Simulation summary

DD-r²SCAN + one-dimensional multiphonon theory with HSE06 coupling gives Al replacing Hf in polar orthorhombic hafnium oxide (Pca2_1) (total spin moment of 1 μB in the 0 charge state and 0 μB in the -1 charge state) (remark: the same atoms are lower as another defect; the carrier changes its orbital on the way; from an extrapolated curve; near or past the s-wave limit, so it only shows fast capture; such values missed their lab check badly, and real capture can be far faster) a σp(T = 300 K) for direct multiphonon capture of a hole at a defect of charge -1 of 3.3e-13 cm². DLPNO-CCSD(T)/CBS//B3LYP-D4 plus ωB97M-V/SMD solvation predicts that F⁻ attack on a SiH2(GeH3)-GeH3 cluster representing SiGe with Si–Ge bond rupture in aqueous medium (+1 explicit H2O, [etchant] = 1 M, associative route) (remark: this method missed its lab check; with so few waters the separated reactants lie too high, so the etchant seems too reactive) has a Gibbs free energy of the product complex relative to the separated reactants at 25 °C of -57.4 kJ/mol. hybrid DFT (HSE06) predicts that Cr replacing Ti in rutile (titanium dioxide) (total spin moment of 1 μB in the +1 charge state and 2 μB in the 0 charge state) (remark: depends on the cell's size; such barriers missed their lab check, and real ones can be far lower) has a classical e⁻ capture barrier (CCD curve crossing, q_initial = +1) of 0.60 eV and a Marcus barrier for electron capture in charge state +1 of 0.61 eV. DFT (r2SCAN) gives an In atom (bonded to 6 O; 2.86 Å from the defect) at an O vacancy with one H 2.0 Å away (charge -1; as H on metal; the missing O was bonded to 3 In and 1 Zn; the metals nearest to the vacant site are Zn at 1.5 Å, In at 2.0 Å, In at 2.3 Å, In at 2.8 Å and In at 3.0 Å) in a-In-Zn-O (cation ratio In:Zn = 1:1) (remark: such values missed their lab check, which had only other elements; a learned potential made the glass; it may ionize in a larger cell; metals trap two of the electrons, and in HSE06 such forms are almost never as stable as charge +1) a ¹¹⁵In NMR quadrupolar coupling parameter C_Q of -166 MHz and an electric field gradient asymmetry parameter of 0.76. r²SCAN+rVV10 gives polar orthorhombic (Pca21) Hf0.5Zr0.5O2 with Ta on 12.5% of the cation sites and N on 6.25% of the anion sites (stress-free, one quasi-random Hf14Zr14Ta4O60N4 cell, single domain, axis 1 the long one and 3 along the polarization as counted from fluorite) (remark: not checked against measurements) a piezoelectric tensor component e33 of -1.31 C/m2, a piezoelectric tensor component e31 of -1.89 C/m2, a piezoelectric tensor component e32 of -1.69 C/m2, a piezoelectric tensor component e15 of -0.34 C/m2 and a piezoelectric tensor component e24 of 0.73 C/m2. r²SCAN-D4//ωB97X-D3(BJ) predicts that the gas-phase insertion AlF3 + GeH2 → Al(GeH2F)F2 (remark: the same calculation in ωB97M-V missed its lab check on activation energies) has a 298 K enthalpy of the transition structure for elementary step 2 of 2 on the singlet PES relative to infinitely separated reactants of -69.0 kJ/mol. r²SCAN + T-matrix and Boltzmann transport gives Na replacing Zn in rhombohedral indium gallium zinc oxide (ZnInGaO4) (R3m) (ordered host, 1×10²⁰ defects per cm³ in charge state -1, excluding free-carrier scattering) (remark: this method missed its lab check on dopants that give free carriers; the change in the bonds probably reaches beyond the atoms calculated; the real, disordered material conducts heat much less well) a mean rate of pure mass-difference scattering of phonons by defects at 1.5 THz of 0.21 ns⁻¹. transition-state theory with Eckart tunneling on r²SCAN-D4//ωB97X-D3(BJ) gives the gas-phase formation of WHF5 and GeH3F from WF6 and GeH4 via ligand exchange (remark: not checked against measurements) a log10 k_HPL at 100 °C (k in cm³/molecule/s) of -32.2, a log10 k_HPL at 200 °C (k in cm³/molecule/s) of -28.0, a log10 k_HPL at 300 °C (k in cm³/molecule/s) of -25.3 and a log10 k_HPL at 400 °C (k in cm³/molecule/s) of -23.4. r²SCAN-D4/SMD//B3LYP-D4 gives HCl-mediated Al–N bond scission in the AlN model cluster Al(OH)2(H2O)-NHAl(OH)2(H2O) in water (extra explicit H2O: 3, etchant: 1 mol/L, preassociated, pathway: direct, no adduct) (remark: this method missed its lab check; the change with temperature is unreliable; the metal has fewer neighbors than in many solids, so may react far more easily than its film; the metal may hold too few waters; ωB97M-V's barriers on metals are below measured ones; forms with a further bridge, which can be much lower, were left out) a common logarithm of the transition-state theory (TST) rate per bond per second with 1 molar pre-associated etchant at 80 °C of 4.2. PBEsol ΔSCF on r²SCAN+rVV10 geometries predicts that an O atom (bonded to C, and to Ru of the surface; one of 3 alike) of intact adsorbed Co(CO)3(NO) on 0.25 ML O(hcp)/Ru(0001)-(2×2) (coverage 0.99 × 10¹⁴ cm⁻²) (remark: its lab check passed, but had no case like this) has an EB(O 1s) (EF = 0, calibrated to one experimental line) of 531.13 eV. PBE0-D3(BJ)//ωB97X-D3(BJ) gives the gas-phase oxidative addition Rh(C2H4)(acac) + N2H4 → Rh(C2H4)(acac)(NH2)2 (acac: acetylacetonate) (remark: the same calculation in ωB97M-V missed its lab check on activation energies; spin-contaminated) an activation enthalpy at 298 K relative to the separated reactants on the singlet surface of 39.0 kJ/mol. ωB97M-V/SMD//B3LYP-D4 predicts that the first transition state in the aqueous cleavage of the Si-P bond of SiH2(OH)-PH2 (a cluster model of phosphorus-doped silicon) by HF2⁻ with NH4⁺ (3 further explicit waters, etchant at 1 mol/L, its parts already together, associative path; at this point: Si-F forms and 2 H transfers) has a Wiberg bond order between the central Si and the leaving P of 0.94, a central Si atomic charge (IAO) of 1.00 e, a leaving-phosphorus IAO charge of -0.16 e and a Si-F Wiberg bond order (forming bond) of 0.12. RPBE gives Ni(100) with adsorbed CO and no other surface species or termination layer (1.04 intact molecules per nm²) a shortest bond length between an C atom of the adsorbate and an Ni atom of the surface of 2.06 Å. r²SCAN on r²SCAN+rVV10 geometries predicts that the adsorbed product of the step ZnEt2 → ZnEt* + Et* on W(110), with half a layer of O in threefold hollows (2×1) (coverage 0.88 per nm²) (remark: the product may have lower forms) has a work function with the adsorbate present of 4.71 eV. r²SCAN molecular dynamics gives a knocked-on arsenic atom in cubic aluminum arsenide (AlAs) (F-43m) (144-atom simulation box at 0 K, 4 bonded Al neighbours, knock-on along [-0.2 -1 -0.57] at 29° to the direction towards one of them, Al atom 2.1 Å forward along the recoil axis and 1.2 Å off it) (remark: not checked against measurements; from the kinematics of one head-on collision with a free atom) a lowest H ion impact energy that can deliver the threshold recoil for any residual damage of 542 eV, a lowest He ion impact energy that can deliver the threshold recoil for any residual damage of 147 eV, a lowest B ion impact energy that can deliver the threshold recoil for any residual damage of 64.4 eV, a lowest F ion impact energy that can deliver the threshold recoil for any residual damage of 44.0 eV, a lowest Ar ion impact energy that can deliver the threshold recoil for any residual damage of 31.3 eV and a lowest As ion impact energy that can deliver the threshold recoil for any residual damage of 28.4 eV. DFT (PBEsol) gives polar orthorhombic (Pca21) HfO2 with N on 3.12% of the anion sites and compensating vacancies on 1.56% of the O sites (clamped to the polar phase's (111) plane at +2% biaxial strain, in its own lowest orientation, Hf32O61N2 cell) (remark: not checked against measurements) a calculated bandgap (counting any defect levels) of 3.40 eV. DFT (r2SCAN) gives polar orthorhombic Hf0.5Zr0.5O2 (space group 29) with cation-site Sc at 12.5% and compensating O vacancies on 3.12% of the O sublattice (ε = +2% (biaxial), (111) film, Hf14Zr14Sc4O62 SQS supercell, uniform P reversal, spacer and polar layers trading places) (remark: not checked against measurements; the polar phase is strongly distorted) a polarization switching barrier of 20.9 meV per formula unit, an E_reversed − E_initial (dopants fixed in place) of 13.7 meV per formula unit and a ½ΔP on switching, c-axis component of 32.9 μC/cm². harmonic transition-state theory on r²SCAN+rVV10//rev-vdW-DF2 predicts that the reaction CH3OH* → CH2OH* + H* on Ir(111) precovered with 1.9 (MeCp) per nm² (1.61 nm² cell) (remark: the same calculation in rev-vdW-DF2 missed its lab check on clean surfaces' barriers) has a log10(k1/s⁻¹), forward step, T = 200 °C of 5.5, a log10(k1/s⁻¹), forward step, T = 300 °C of 6.5, a log10(k1/s⁻¹), forward step, T = 400 °C of 7.3 and a log10 kb (s⁻¹ per site, unit coverages) at 300 °C of 5.0. ωB97M-V//r²SCAN+rVV10 with a CCSD(T) cluster correction predicts that the etch step (*Si)2(*SiH)Si(OH) + HBr(g) → (*Si)2(*SiH)SiBr + H2O(g) (HBr replacing OH) on (2×1)-reconstructed Si(100) with OH/H-capped dimers (one of each per dimer), every OH on the same side of the row (surface area of 1.18 nm² per cell) (remark: not checked against measurements; the surface is metastable, as it has a lower form) has an energy of reaction between the separated reactants and the separated products of -0.29 eV, a final-state energy before desorption, relative to the separated reactants of -0.66 eV and an energy change on desorption of the gaseous product of 0.37 eV. PBEsol (partly with r²SCAN force constants) + T-matrix and Boltzmann transport predicts that a substitutional Te atom in germanium-I (net charge +1, 1 unpaired e⁻, 1E20 defects/cc, temperature 300 K, relaxation-time approx., free-carrier scattering omitted) (remark: the same calculation in r2SCAN missed its lab check on dopants that give free carriers; leaves out scattering by the defect's spin or reorientation; from a small supercell, whose images affect the defect strongly; the host's gap nearly or wholly closes in this functional) has a phonon frequency at 50% cumulative lattice thermal conductivity of 0.99 THz and a MFP below which phonons contribute 50% of the lattice thermal conductivity of 720 nm. hybrid DFT (HSE06) predicts that a Zn–H defect pair (Zn_Ga–H_i) in cubic gallium phosphide (charge -1, spin 1/2, about Cs symmetry, nucleus: P with 4 Ga at 2.36 to 2.38 Å, 2.38 Å from the atom with the most spin, mean of 2 alike) (remark: this charge is never the stable one; the isotropic part lacks core polarization) has an eigenvalue of A(³¹P) closest to zero of 58.0 MHz, a median-magnitude eigenvalue of A(³¹P) of 59.7 MHz and a ³¹P principal hyperfine coupling constant (largest in magnitude) of 86.7 MHz. harmonic transition-state theory on RPBE//rev-vdW-DF2 gives the reaction CHCHNH* → CHCHN* + H* on Al-terminated NiAl(100) a log10(k1/s⁻¹), forward step, T = 200 °C of 0.3, a log10(k1/s⁻¹), forward step, T = 300 °C of 2.5, a log10(k1/s⁻¹), forward step, T = 400 °C of 4.1 and a log10 kb (s⁻¹ per site, unit coverages) at 300 °C of 0.2. ωB97M-V//ωB97X-D3(BJ) gives the gas-phase insertion SiH(N(CH3)2)3 + SiF2 → CH3N(CH3)Si(N(CH3)2)(SiHF2)N(CH3)CH3 a ratio of the Eckart tunneling-corrected to the uncorrected rate constant for the highest TS at 100 °C of 1.1, a ratio of the Eckart tunneling-corrected to the uncorrected rate constant for the highest TS at 200 °C of 1.1, a ratio of the Eckart tunneling-corrected to the uncorrected rate constant for the highest TS at 300 °C of 1 and a ratio of the Eckart tunneling-corrected to the uncorrected rate constant for the highest TS at 400 °C of 1. HSE06 on r²SCAN geometries predicts that a Zn atom (bonded to 4 O; 2.35 Å from the defect) at an O vacancy holding one H (charge -1; as H on metal; the missing O was bonded to 1 In and 3 Zn; nearest metals Zn at 1.9 Å, Zn at 2.0 Å, Zn at 2.1 Å, In at 2.6 Å and Zn at 3.1 Å) in a-In-Zn-O (cation ratio In:Zn = 1:5) (remark: such values missed their lab check; a learned potential made the glass; metals trap two of the electrons, and in HSE06 such forms are almost never as stable as charge +1) has a ⁶⁷Zn NQCC (C_Q) of 29.9 MHz. PBE0-D3(BJ)/SMD//B3LYP-D4 with 12 explicit outer waters gives [La(NO3)(H2O)7]2+ = [La(NO3)(OH)(H2O)6]+ + H+ (aqueous) (ligand, in any protonation state: nitrate) (remark: the same calculation in ωB97M-V/SMD missed its lab check; the method's mean absolute error on like measurements is 2.2 log units) a −log Ka at 25 °C of 10.4. DFT (PBEsol) predicts that ZrO2:(Si,Sn) in the polar Pca2₁ phase, on 3.12% and 3.12% of cation sites respectively (zero stress, single Zr30SiSnO64 SQS cell, homogeneous polarization switching with polar and spacer layers interchanged) (remark: the same calculation in r2SCAN+rVV10 missed its lab check; real films switch at far lower fields) has a theoretical intrinsic coercivity from the steepest slope of the polarization-reversal path, forward of 7.2 MV/cm and an intrinsic coercive field for backward switching, from the steepest slope of the energy path of 5.5 MV/cm. HISS + one-dimensional multiphonon theory with HSE06 coupling predicts that a Be–vacancy defect pair (Be_Al–V_N) in wurtzite aluminum nitride (P6_3mc) (total spin moment of 0 μB in the +2 charge state and 1 μB in the +1 charge state) (remark: such values missed their lab check badly, and real capture can be far faster) has a σp(T = 300 K) for direct multiphonon capture of a hole at a defect of charge +1 of 6.2e-21 cm². r²SCAN+rVV10 gives a free-standing (111) film of 5 cation layers cut from polar orthorhombic (Pca21) ZrO2 (polar axis c, at -1.5% biaxial strain, bare) (remark: not checked against measurements; includes the effect of the field from its faces' net charge; it may have no barrier to the lower form; only metastable) an energy relative to the most stable structure found for this film of 30 meV per cation. hybrid DFT (HSE06) predicts that Sr replacing Hf in ordered Hf0.5Zr0.5O2 (Pc) (total spin moment of 2 μB in the +2 charge state and 1 μB in the +1 charge state) (remark: the same atoms are lower as another defect; the carrier changes its orbital on the way; from an extrapolated curve; such barriers missed their lab check, and real ones can be far lower) has a classical e⁻ capture barrier (CCD curve crossing, q_initial = +2) of 2.30 eV and a Marcus barrier for electron capture in charge state +2 of 2.31 eV. r²SCAN on HSE06 geometries predicts that a C–vacancy defect pair (C_N–V_B) in c-boron nitride (charge 0, spin 1, about C3v symmetry, nucleus: B with 3 N at 1.55 to 1.59 Å and 1 C at 1.56 Å, 3.04 Å from the atom with the most spin, mean of 3 alike) has a boron-11 quadrupole coupling constant (QCC) of -1.17 MHz and a N↑ − N↓ in the atom's Voronoi cell of 0.003 electrons. r²SCAN+rVV10//rev-vdW-DF2 gives the reaction SiH4* → SiH3* + H* on Co/Si-terminated CoSi2(110) (remark: the same calculation in rev-vdW-DF2 missed its lab check; it probably has a faster way to split; no saddle, as the path falls straight to the products; a reactant or product has no intact minimum) a maximum energy along the proposed reaction path, relative to the gas-phase reactant of -0.19 eV. hybrid DFT (HSE06) predicts that N on O's site next to a vacancy of O in hexagonal La2O3 (P-3m1) (charge 0, spin 1/2, on the O site with 6 La at a mean 2.73 Å and the O site with 4 La at a mean 2.39 Å, about Cs symmetry, nucleus: N with 4 La at 2.33 to 2.41 Å, part of the defect, 4.62 Å from the atom with the most spin) has an a_iso(¹⁴N) of 0.86 MHz, an axial part b of the ¹⁴N hyperfine interaction (A∥ = a_iso + 2b) of 0.33 MHz, a ¹⁴N nuclear quadrupole coupling constant of 0.83 MHz, an asymmetry parameter η of 0.30, a N↑ − N↓ in the atom's Voronoi cell of 0.026 electrons and an atomic p spin population ρp (PAW sphere) of 0.001 electrons.